DFT results

r²SCAN molecular dynamics gives the recoil ejection of InCl from the surface of rearranged form of amorphous InGaZnO4 with OH, then modified (added HCl: 0.9 per nm²) (kick along the outward normal to the group InCl as a whole, which has 5 In-O bonds to the surface and whose In lies 1.94 Å below the highest atom, 1.16 nm² cell at 0 K, one trajectory after a recoil of 10.08 eV) (remark: may be off, as the trajectory didn't conserve energy well; a learned potential made the glass) an ejection angle from the surface normal as the InCl(OH)₂ clears the surface of 26 deg, a lateral KE of the ejected InCl(OH)₂ as it comes clear of 0.17 eV, an E_kin (rot. + vib.) of the outgoing InCl(OH)₂ as it escapes the surface of 0.48 eV, a kinetic energy of the substrate when the InCl(OH)₂ group clears the surface of 1.45 eV and a max. displacement in the slab as the InCl(OH)₂ group gets clear of 1.43 Å.